Calculated properties

Task: estimate the GGA-PBEsol result for Mo incorporated on the Si sublattice (site 1 of 3) in barium silicide BaSi2 (space group Pnma) (1 in 16).
Answer: maximum site-projected spin moment 0.974 μ_B